Simulation summary

Sr7H12Br2 (No. 174) by HSE → calculated VBM–CBM gap 4.8 eV
Al4Cu3SbSe6 (No. 146) by HSE → calculated VBM–CBM gap 2.4 eV
Mg3Nd6GeSe14 (No. 143) by HSE (remark: 4f levels left out) → calculated VBM–CBM gap 2.4 eV
CaY4Ge4Te (Pmmn) by r²SCAN → calculated VBM–CBM gap 0.0 eV
Hf2OsCd (P4/nmm) by r²SCAN → calculated VBM–CBM gap 0.0 eV
ScInS2 (R-3m) by r²SCAN → calculated VBM–CBM gap 0.6 eV
palladium monoselenide (No. 84) by HSE → calculated VBM–CBM gap 0.3 eV [experiment: band gap 0.2 eV (B34, polycrystal, thermal gap, n-type)]
ZnAgLiSiO4 (No. 7) by HSE → calculated VBM–CBM gap 3.1 eV
Sn2LiTe3 (No. 164) by r2SCAN+rVV10 → calculated VBM–CBM gap 0.0 eV
Nb3AgY12O28 (No. 3) by HSE → calculated VBM–CBM gap 1.8 eV
pyrochlore yttrium zirconate by HSE → calculated VBM–CBM gap 4.4 eV
Ge3Te2O12 (No. 198) by HSE → calculated VBM–CBM gap 3.9 eV
WSc2B3 (No. 63) by r²SCAN → calculated VBM–CBM gap 0.0 eV
Ag14Pt8F (No. 10) by GGA-PBEsol → calculated VBM–CBM gap 0.0 eV
Zr2SbN2 (No. 164) by GGA-PBEsol → calculated VBM–CBM gap 0.0 eV
GaScO3 (No. 12) by r²SCAN → calculated VBM–CBM gap 4.2 eV
chalcopyrite GaInSb2 by HSE → calculated VBM–CBM gap 0.6 eV [experiment: Ga0.5In0.5Sb (alloy, F-43m): band gap 0.43 eV]
Sc3LuAs4 (No. 221) by r²SCAN → calculated VBM–CBM gap 0.0 eV
GdMg3B8F32 (No. 2) by HSE → calculated VBM–CBM gap 2.2 eV
Ho3N2 (No. 164) by r2SCAN+D4 (remark: 4f levels left out) → calculated VBM–CBM gap 0.0 eV
GaSiAsS (No. 160) by HSE06+D3 → calculated VBM–CBM gap 1.4 eV
OsSi23O48 (C2/m) by r2SCAN0 → calculated VBM–CBM gap 4.0 eV
TcMoW2TaO15 (No. 2) by HSE → calculated VBM–CBM gap 2.6 eV
Nb3Si2Se6F6 (P321) by optB86b-vdW → calculated VBM–CBM gap 0.0 eV